Computed values

Compound & Symmetry & Theory & Result \\
\hline
tetragonal Ba$_2$ScO$_4$ & I4/mmm, tetragonal & r²SCAN & average volume of barium atoms by Bader partitioning 24.0 Å^3; average volume of scandium atoms by Bader partitioning 8.1 Å^3; average volume of oxygen atoms by Bader partitioning 15.1 Å^3 \\
monoclinic Ag$_2$Bi$_2$PdO$_6$ & C2/m, monoclinic & r²SCAN & average volume of silver atoms by Bader partitioning 26.4 Å^3; average volume of bismuth atoms by Bader partitioning 19.8 Å^3; average volume of palladium atoms by Bader partitioning 11.1 Å^3; average volume of oxygen atoms by Bader partitioning 14.2 Å^3 \\
rhombohedral Mg$_9$Si$_5$ & R32, rhombohedral & r²SCAN & average volume of magnesium atoms by Bader partitioning 6.9 Å^3; average volume of silicon atoms by Bader partitioning 41.9 Å^3 \\
Na4MgH6 & Cc & r²SCAN & average volume of sodium atoms by Bader partitioning 10.5 Å^3; average volume of magnesium atoms by Bader partitioning 6.7 Å^3; average volume of hydrogen atoms by Bader partitioning 18.5 Å^3 \\
orthorhombic BaAtCl & Pnma, orthorhombic & r²SCAN+rVV10 & average volume of barium atoms by Bader partitioning 27.2 Å^3; average volume of astatine atoms by Bader partitioning 49.7 Å^3; average volume of chlorine atoms by Bader partitioning 30.4 Å^3 \\
KSeBr3 & P21/m & r²SCAN+rVV10 & average volume of potassium atoms by Bader partitioning 21.6 Å^3; average volume of selenium atoms by Bader partitioning 26.3 Å^3; average volume of bromine atoms by Bader partitioning 36.4 Å^3 \\
hexagonal SrCoOSe & P6$_3$mc, hexagonal & r²SCAN & average volume of strontium atoms by Bader partitioning 18.1 Å^3; average volume of cobalt atoms by Bader partitioning 13.8 Å^3; average volume of oxygen atoms by Bader partitioning 17.3 Å^3; average volume of selenium atoms by Bader partitioning 30.9 Å^3 \\
C14H9Cu2N5S2 & P21 & r²SCAN+rVV10 & average volume of copper atoms by Bader partitioning 13.9 Å^3; average volume of carbon atoms by Bader partitioning 10.0 Å^3; average volume of nitrogen atoms by Bader partitioning 15.2 Å^3; average volume of hydrogen atoms by Bader partitioning 5.5 Å^3; average volume of sulfur atoms by Bader partitioning 24.9 Å^3 \\
LaAg2GaGe & P4/nmm & r²SCAN & average volume of lanthanum atoms by Bader partitioning 23.1 Å^3; average volume of silver atoms by Bader partitioning 21.1 Å^3; average volume of gallium atoms by Bader partitioning 18.6 Å^3; average volume of germanium atoms by Bader partitioning 21.2 Å^3 \\
monoclinic Cd$_2$NpI$_8$ & C2/m, monoclinic & r²SCAN+rVV10 & average volume of cadmium atoms by Bader partitioning 22.7 Å^3; average volume of neptunium atoms by Bader partitioning 21.3 Å^3; average volume of iodine atoms by Bader partitioning 49.0 Å^3 \\
orthorhombic LaTiO$_2$N & I2$_1$2$_1$2$_1$, orthorhombic & r²SCAN & average volume of lanthanum atoms by Bader partitioning 17.6 Å^3; average volume of titanium atoms by Bader partitioning 7.0 Å^3; average volume of oxygen atoms by Bader partitioning 12.1 Å^3; average volume of nitrogen atoms by Bader partitioning 12.8 Å^3 \\
hexagonal LaCd$_3$P$_3$ & P6$_3$/mmc, hexagonal & r²SCAN & average volume of lanthanum atoms by Bader partitioning 21.6 Å^3; average volume of cadmium atoms by Bader partitioning 21.7 Å^3; average volume of phosphorus atoms by Bader partitioning 28.0 Å^3 \\